First-principles data

K2Al2As2O7 in P-3m1
functional: r²SCAN
compression modulus: 61 GPa

rhombohedral Nb$_5$TiC$_4$ in R$\bar{3}$m
functional: r²SCAN
compression modulus: 243 GPa